* Al₂Mg₃O₈Si (Cm, monoclinic), -0.5% (010) biaxial strain: DFT (r2SCAN) average electron effective mass 0.38 m0